{"compound": "SnIn", "space_group": "P4/mmm", "method": "r2SCAN", "remark": "doubtful: it includes the strain energy of another functional's geometry", "mixing enthalpy (reference states: In and Sn, both in space group I4/mmm) [meV/atom]": 4.188}